SnSiO4 [I-4], (100) surface, 7.9 Å film; PBE+D3(BJ) (remark: doubtful: it includes the strain energy of another functional's geometry); γ_surf 0.54 J m⁻²
ordered BaSe0.75S1.25 [#1]; r²SCAN; V/N 31.3 A^3/atom
ordered Mg0.5Cd0.5SeO4 [#12]; HSE06 (remark: doubtful: it includes the strain energy of another functional's geometry); mixing energy relative to MgSeO4 and CdSeO4 in the Cmcm structure -4.587 meV/atom
TiNbRu2 [#225], neutral Ru antisite on the Ti site, 32-atom cell, from the pure elements; PBE; E_form 1.43 eV
ordered SnSi1.5Ge1.5C [#8], (010) slab, 3.8 Å film; PBE; calculated direct gap Eg,dir 1.111 eV
H4MnO2Cl2 [#12]; PBEsol (remark: not the ground state); largest atomic spin magnetic moment 4.357 μB
NaMgF3 [Pnma], neutral O interstitial, 40-atom cell, from the pure elements; PBEsol; E_form 3.08 eV
LaMgSi [I41md], (110) surface, 7.7 Å film; LDA; γ_surf 1.09 J m⁻²